TiMoN [I4₁md] by DFT (LDA) (remark: doubtful: it includes the strain energy of another functional's geometry) -> formation energy from the elements -1.1 eV atom⁻¹